We ran r2SCAN meta-GGA on Al9Ir3La2 [No. 63] and found that its product of resistivity and electron mean free path along the least favourable axis is 45.5 ×10⁻¹⁶ Ω m². We ran r2SCAN meta-GGA on Cr6Mo2V [No. 12] and found that its product of resistivity and electron mean free path along the least favourable axis is 23.6 ×10⁻¹⁶ Ω m². When NiLa2 [No. 189] is calculated with r2SCAN meta-GGA, the product of resistivity and electron mean free path along the least favourable axis is 20.3 ×10⁻¹⁶ Ω m². When Bi2Sn2Hg [No. 12] is calculated with r2SCAN+rVV10, the product of resistivity and electron mean free path along the least favourable axis is 12.1 ×10⁻¹⁶ Ω m². When InNi2Tm4Ge4 [No. 12] is calculated with r2SCAN meta-GGA, the product of resistivity and electron mean free path along the least favourable axis is 44.2 ×10⁻¹⁶ Ω m². When AlPtSc2 [No. 25] is calculated with r2SCAN meta-GGA, the product of resistivity and electron mean free path along the least favourable axis is 59.3 ×10⁻¹⁶ Ω m². When InAgBa2 [No. 123] is calculated with r2SCAN meta-GGA, the product of resistivity and electron mean free path along the least favourable axis is 56.0 ×10⁻¹⁶ Ω m². We ran r2SCAN meta-GGA on Y3CoSi2 [Pnma] and found that its product of resistivity and electron mean free path along the least favourable axis is 112 ×10⁻¹⁶ Ω m² and its spin polarization P of the electric current is 44 %. When Ir2NiSc3 [No. 164] is calculated with r2SCAN meta-GGA, the product of resistivity and electron mean free path along the least favourable axis is 26.7 ×10⁻¹⁶ Ω m². We ran r2SCAN meta-GGA on Cu2USi2 [No. 139] and found that its product of resistivity and electron mean free path along the least favourable axis is 41.0 ×10⁻¹⁶ Ω m². When Pt6NiCr2 [No. 69] is calculated with r2SCAN meta-GGA, the product of resistivity and electron mean free path along the least favourable axis is 16.5 ×10⁻¹⁶ Ω m². We ran r2SCAN meta-GGA on Ga2NiMgBa [No. 123] and found that its product of resistivity and electron mean free path along the least favourable axis is 36.5 ×10⁻¹⁶ Ω m². When Ti3Ni2Pd2P4 [Pm] is calculated with r2SCAN meta-GGA, the product of resistivity and electron mean free path along the least favourable axis is 111 ×10⁻¹⁶ Ω m². We ran r2SCAN meta-GGA on Rh9Y2Sr [No. 166] and found that its product of resistivity and electron mean free path along the least favourable axis is 14.5 ×10⁻¹⁶ Ω m². When Sc3Ir2Zn3 [P-62m] is calculated with r2SCAN meta-GGA, the product of resistivity and electron mean free path along the least favourable axis is 12.9 ×10⁻¹⁶ Ω m². We ran r2SCAN meta-GGA on Ga3PdZr2 [No. 8] and found that its product of resistivity and electron mean free path along the least favourable axis is 22.6 ×10⁻¹⁶ Ω m². When CaSr4Si3 [No. 140] is calculated with r2SCAN meta-GGA, the product of resistivity and electron mean free path along the least favourable axis is 702 ×10⁻¹⁶ Ω m². When Cu2MgSrGe2 [No. 164] is calculated with r2SCAN meta-GGA, the product of resistivity and electron mean free path along the least favourable axis is 18.9 ×10⁻¹⁶ Ω m². When CrMo6W5 [No. 71] is calculated with r2SCAN meta-GGA, the product of resistivity and electron mean free path along the least favourable axis is 10.7 ×10⁻¹⁶ Ω m² and the spin polarization P of the electric current is -18 %. When Ru5CrV4 [No. 123] is calculated with r2SCAN meta-GGA, the product of resistivity and electron mean free path along the least favourable axis is 44.1 ×10⁻¹⁶ Ω m² and the spin polarization P of the electric current is 15 %. We ran r2SCAN meta-GGA on HfFe2P2 [I4/mmm] and found that its product of resistivity and electron mean free path along the least favourable axis is 15.8 ×10⁻¹⁶ Ω m². We ran r2SCAN meta-GGA on Zn5Au2Mn [No. 139] and found that its product of resistivity and electron mean free path along the least favourable axis is 29.4 ×10⁻¹⁶ Ω m². When Pt3CaP [No. 129] is calculated with r2SCAN meta-GGA, the product of resistivity and electron mean free path along the least favourable axis is 21.8 ×10⁻¹⁶ Ω m². When Ga4CuLa [No. 63] is calculated with r2SCAN meta-GGA, the product of resistivity and electron mean free path along the least favourable axis is 21.2 ×10⁻¹⁶ Ω m².